formula	space group	theory	ΔE_f [eV/atom]
C8H10Cl6Mo2O5S	P-1	r2SCAN+rVV10	-0.7